Simulation summary

When an interstitial N2 molecule in amorphous InGaZnO4 (cooled at 3 K/ps) (mean over sites beside voids) is calculated with HISS + transition-state theory with r2SCAN prefactors (remark: a learned potential made the glass; not checked against measurements; a lower hop is often missed; one hop doesn't show how mobile it is), the decimal logarithm of the lowest-barrier N2 hopping rate per second at 100 °C, charge 0 is -10.9, the decimal logarithm of the lowest-barrier N2 hopping rate per second at 250 °C, charge 0 is -4.1 and the decimal logarithm of the lowest-barrier N2 hopping rate per second at 400 °C, charge 0 is -0.3.
When the reaction Mo((CH3)3CN)2(N(CH3)2)2* → Mo((CH3)3CN)2(N(CH3)2)* + N(CH3)2* on Mo(321) precovered with 5.4 Si per nm² (1.67 nm² cell) is calculated with harmonic transition-state theory on r2SCAN+rVV10//rev-vdW-DF2 (remark: the same calculation in rev-vdW-DF2 missed its lab check on clean surfaces' barriers; may be too fast, as any rise to the separated fragments isn't counted), the log10 of the rate constant of the forward reaction in s⁻¹ at 200 °C is 12.6, the log10 of the rate constant of the forward reaction in s⁻¹ at 300 °C is 12.7, the log10 of the rate constant of the forward reaction in s⁻¹ at 400 °C is 12.8 and the log10 γ at 300 °C, γ = reaction probability per gas-surface collision is 0.0.
We ran r2SCAN+rVV10 on a gain peak (mostly the symmetric C-H stretch of CH2 bonded to C and O) in the infrared difference spectrum (after less before, reacting groups only, field normal to the surface, 20 cm-1 line width) of the step O-HfCl3* + glycol → O-HfCl2(OCH2CH2OH)* + HCl (earlier: HfCl4 binds at O-H and loses Cl as HCl) on α-cristobalite SiO2(101) with 4.9 single silanols per nm² (1.6 nm² cell) (remark: not checked against measurements; the product may have lower forms) and found that its ΔIIR gained per cell (equal-height single line) is 9.6 km/mol.
When self-trapped holes (a peroxide at charge +2) in amorphous In-Zn oxide (In:Zn = 5:1) (on atoms within a few Å of an O site at the top of the valence band, originally bonded to In at 2.16 Å, In at 2.16 Å, In at 2.25 Å, In at 2.49 Å) is calculated with DFT-HSE06 (remark: a learned potential made the glass; not checked against measurements, and a related check on crystals missed; one site in one model), the Ec − ε(+2/0) is 1.09 eV and the ε(+2/0) − Ev is 0.93 eV.
When a free-standing (100) film of 6 cation layers cut from polar orthorhombic (Pca21) ZrO2 (polar axis c, 1×2 cell, bare, doped with 1 Nb for Zr and 1 N for O per 51 Å² cell, dopants in the middle layers) is calculated with r2SCAN+rVV10 (remark: not checked against measurements; the doped film is only metastable), the effective coordination number averaged over Nb sites is 5.2, the mean Nb bond distance is 1.996 Å, the average Bader effective charge of Nb is 2.73 e, the mean N–cation coordination number is 4, the mean N bond distance is 2.180 Å and the average Bader effective charge of N is -1.56 e.
When a Si atom (bonded to 1 H at 1.45 Å and 3 O at 1.59 to 1.69 Å; bonded to the added H; 2.3 Å into the amorphous SiO2 from the SiO2/Hf0.5Zr0.5O2 interface nearest the channel's lower face) at interstitial H (charge -1; 2.5 Å into the amorphous SiO2 from the SiO2/Hf0.5Zr0.5O2 interface nearest the channel's lower face) in a stack of Hf0.5Zr0.5O2 on SiO2/Si(001) is calculated with HSE06 ΔSCF (remark: atoms' shifts narrowly missed their lab check; one small model of the interface; atoms move off their sites; the frozen core made Si's shifts 12% too large in test molecules), the change in the same atom's Si 2p binding energy on introducing the defect is -1.22 eV.
We ran DFT-r2SCAN on an O atom (bonded to 3 Ga; 2.92 Å from the defect) at interstitial H (charge -1; as H on metal; nearest metals Ga at 1.5 Å, Ga at 2.7 Å, Ga at 2.9 Å, In at 3.2 Å and Ga at 3.3 Å) in a-InGaO (In:Ga = 1:5) (remark: such values missed their lab check; a learned potential made the glass; usually not the lowest form at this charge; includes a lasting rearrangement of the glass) and found that its ¹⁷O quadrupole coupling C_Q (eQV_zz/h) is 6.98 MHz and its electric field gradient asymmetry parameter is 0.30.
When the aqueous [Au(C2H7NO)(OH)] complex (linear, singlet, ligand bound by 1 amine N, protonated at alcohol O; ligand, in any protonation state: ethanolamine) is calculated with ωB97M-V/SMD//B3LYP-D4 with no outer waters, the Wiberg bond order between gold and the ligand's amine nitrogen is 0.39 and the Au–hydroxido Wiberg BO is 0.43.
We ran r2SCAN molecular dynamics on the recoil ejection of SiHBr from the surface of initially clean asymmetric-dimer Si(100)-p(2×2) with HBr added to a coverage of 5.1 × 10¹⁴ cm⁻² (kick along the outward normal to the group SiHBr as a whole, which has 2 Si-Si bonds to the surface and whose Si lies 2.12 Å below the highest atom, 1.18 nm² cell at 0 K, one trajectory after a recoil of 10.37 eV) and found that its sphere-integrated magnetic moment on the SiHBr fragment after 13.53 fs is 0.00 Bohr magnetons, its sphere-integrated magnetic moment on the SiHBr fragment after 26.5 fs is 0.00 Bohr magnetons, its sphere-integrated magnetic moment on the SiHBr fragment after 39.7 fs is 0.00 Bohr magnetons, its sphere-integrated magnetic moment on the SiHBr fragment after 57.3 fs is 0.00 Bohr magnetons, its sphere-integrated magnetic moment on the SiHBr fragment after 74.9 fs is 0.41 Bohr magnetons and its sphere-integrated magnetic moment on the SiHBr fragment after 96.9 fs is 0.22 Bohr magnetons.
We ran DFT-r2SCAN on the point defect Ni_Zr in monoclinic ZrO2 (net spin 2 μB at charge -2 and 1 μB at charge -3) (remark: one vibration describes it poorly; one charge would lose its carrier to a band; from an extrapolated curve; such values missed their lab check) and found that its Huang–Rhys factor in charge state -3, starting from the geometry of charge state -2 is 62.
When oxygen vacancy (V_O) in amorphous indium gallium zinc oxide with In:Ga:Zn = 1:4:1 (mean over sites) is calculated with DFT-HSE06 (remark: a learned potential made the glass; not checked against measurements; the RPA puts such levels lower in energy; some of its traps are shallow in r2SCAN, and may ionise in a larger cell), the Ec − ε(+2/0) is 0.17 eV.
When V_Al near the Al0.5Ga0.5N/GaN(0001) interface, with the Al0.5Ga0.5N pseudomorphic (1.6 Å into the Al0.5Ga0.5N from interface 1, the Ga face, (0001), of GaN against Al0.5Ga0.5N, at a site bonded to 4 N) is calculated with DFT-HSE06 (remark: one site in one model; this method missed its lab check), the isotropic hyperfine coupling constant A_iso of the 14N nucleus with the most spin density, charge state -1 is 18.6 MHz.
When V_Ga near the HfO2/GaN(0001) interface (6.1 Å into the GaN from interface 1, the Ga face, (0001), of GaN against HfO2, at a site bonded to 4 N) is calculated with DFT-HSE06 (remark: one site in one model; a metastable level; the defect moves or rebonds away from this site; this method missed its lab check; includes rebonding), the vertical trap level above EV of GaN, charge state +3 → +2 is 2.60 eV, the relaxation energy after the vertical transition from charge +3 to +2 is 1.37 eV, the vertical trap level above EV of GaN, charge state +2 → +3 is -0.18 eV, the relaxation energy after the vertical transition from charge +2 to +3 is 1.40 eV and the mass-weighted displacement ΔQ between charge states +3 and +2 is 18.3 amu^½ Å.
We ran optB88-vdW//rev-vdW-DF2 on the reaction Zr(cyclo[C(CH2)CHCHCHCH])* → Zr* + cyclo[C(CH2)CHCHCHCH]* on Al-terminated D023-ZrAl3(110) (remark: this method puts whole depositions too far uphill) and found that its reaction energy for separately adsorbed reactants and products is 1.94 eV.
When an antiparallel bilayer of boron phosphide midway between Ab Ba and Ab Cb stacking (sites lettered from the bottom, anions in capitals) is calculated with optB86b-vdW (remark: not checked against measurements), the energy relative to Ab Ba stacking is -19.86 meV per unit cell and the vdW gap d_vdW (atomic plane to atomic plane) is 3.769 Å.
When Al_La-Hf_La in hexagonal La2O3 (space group P-3m1) (charge +1, C1 but nearly Cs symmetry, local vibrational mode: the 4th highest of 5) is calculated with DFT-r2SCAN, the proportion of the vibrational mode's kinetic energy carried by an O neighbour 1.81 Å away from the Al of the defect (greater share of 2 such neighbours) is 0.29, the kinetic energy distribution (KED) fraction for the more weakly contributing of 2 O atoms located 1.81 Å from the defect Al is 0.24, the mode kinetic energy fraction on the defect Al is 0.11, the fraction of the mode's kinetic energy on a nearby O atom (larger contribution of 2 such atoms) is 0.08, the modal KE fraction (nearby O, lower value of 2) is 0.07 and the fractional contribution to the kinetic energy of the mode from one oxygen atom located 1.78 Å from the defect aluminum is 0.05.
When a Si dangling bond back-bonded to three O atoms near the SiO2/Si(001) interface (3.1 Å into the amorphous SiO2 from interface 1, total charge 0, reaction: Si• + HCl → Si-Cl + H) is calculated with r2SCAN + harmonic transition-state theory (remark: one path at one site in one model; only H's modes are counted, with one too many at the saddle; no tunnelling; not checked against measurements), the kH/kD for the forward reaction at 125 °C is 2.2, the kH/kD for the forward reaction at 400 °C is 1.5, the deuterium kinetic isotope effect (kH/kD) for the backward reaction at 125 °C is 0.7 and the deuterium kinetic isotope effect (kH/kD) for the backward reaction at 400 °C is 0.9.
When a hexagonal wurtzite Zn0.67Mg0.33O(0001) slab between the V-terminated (111) surfaces of two VN electrodes shorted together (8 cation planes thick, ordered alloy with zigzag chains of the rarer cation, rock-salt VN strained to fit the film, single domain, at the interface that the polarization points toward) is calculated with r2SCAN+rVV10 (remark: not checked against measurements; an electrode reconstructed; an interface reacted; the film reconstructed here), the interfacial separation (outermost film cations to first electrode plane) is 2.72 Å, the interface-plane rumpling on the electrode side is 0.06 Å, the area-normalized Bader charge of the adjacent half-electrode is 9.34 e/nm², the average net Bader charge of the outermost O in the film is -1.33 e and the maximum vertical offset Δz of the film's O from its outermost cations (positive toward the electrode) is 1.51 Å.
We ran a mean-field microkinetic model on rev-vdW-DF2 (worse than guessing on published processes) on thermal ALD of MoSi2 on the Si-terminated MoSi2(10-11) surface of the hexagonal phase, with MoO2Br2, SiCl4 and H2 as first, second and third reactants (doses: 10 Pa for 2 s then 100 Pa for 10 s then 100 Pa for 10 s, with 5 s purges) (remark: this model missed its lab check; some by-products' volatility is assumed; saturation is unsure, as dense layers rebuild the surface; no growth of MoSi2, with solid SiO2 favoured; that may be false, as this functional puts deposition too far uphill) and found that its net Mo deposition per ALD cycle at 100 °C is 0.00 atoms/nm², its net Si deposition per ALD cycle at 100 °C is 0.00 atoms/nm², its net Mo deposition per ALD cycle at 200 °C is 0.00 atoms/nm², its net Si deposition per ALD cycle at 200 °C is 0.0062 atoms/nm², its net Mo deposition per ALD cycle at 300 °C is 0.00 atoms/nm² and its net Si deposition per ALD cycle at 300 °C is 0.00 atoms/nm².
We ran RPBE on a Si dangling bond (backed by two Si and one Ge) near the interface of HfO2/SiO2 on Si0.75Ge0.25(001) strained to Si (0.4 Å into the Si0.75Ge0.25 from interface 1, the upper (001) face of Si0.75Ge0.25 against SiO2, total charge 0, reaction: Si• + HCl → Si-Cl + H) (remark: one path at one site in one model; the released atom ends up bonded, not free; an end point may not be fully relaxed; not checked against measurements) and found that its relative energy of the initial state (zero: separated neutral dangling bond and HCl gas molecule) is 0.03 eV and its energy of the transition state with respect to the neutral dangling bond plus free HCl is 1.13 eV.
We ran RPBE on r2SCAN+rVV10 geometries on a shorted capacitor of polar (Pca21) Hf0.5Zr0.5O2 (001) between Mo(110) electrodes (8 cation planes thick, ordered alloy, bcc Mo strained to fit the film, abrupt single-domain model, polarization counted from cubic fluorite, with 1/2 F added for each outermost cation at its top interface, at the top electrode) (remark: the same calculation in r2SCAN+rVV10 missed its lab check; includes any change in the interface's bonding) and found that its change in electron Schottky barrier height on polarization reversal (P away from minus toward the electrode) is -0.48 eV.
When F_O-Zn_Ga in beta-Ga2O3 (charge +1, spin 1/2, on the Ga site with 4 O at a mean 1.84 Å and the O site with 3 Ga at a mean 1.91 Å, about C1 symmetry, nucleus: Ga with 4 O at 1.82 to 1.88 Å, 3.21 Å from the atom with the most spin) is calculated with r2SCAN on HSE06 geometries (remark: the isotropic part lacks core polarization; in a test radical the isotropic part was over 25% off the all-electron value), the gallium-69 contact hyperfine constant is -35.5 MHz and the ⁶⁹Ga anisotropic hyperfine parameter b (A∥ = a + 2b) is 0.79 MHz.
When interstitial Mn in Aurivillius-phase SrBi2Ta2O9 (space group Cmc21) is calculated with r2SCAN with HSE06 band edges (remark: a lower state may be missing; less sure for a partly filled d or f shell; the host's gap is unsure), the ε(+5/+4) − Ev is 0.97 eV, the Ec − ε(+5/+4) is 2.80 eV, the ε(+4/+3) − Ev is 1.72 eV, the Ec − ε(+4/+3) is 2.05 eV, the ε(+3/+2) − Ev is 2.65 eV and the Ec − ε(+3/+2) is 1.11 eV.
When V_Si near the SiO2/Si0.75Ge0.25(001) interface (Si0.75Ge0.25 pseudomorphic to Si) (5.0 Å into the Si0.75Ge0.25 from interface 1, at a site bonded to 1 Ge + 3 Si) is calculated with TASK (remark: one site in one model; not converged with the cell's size; the same calculation in HSE06 missed its lab check), the -1/-2 CTL relative to the Si0.75Ge0.25 VBM is 0.54 eV.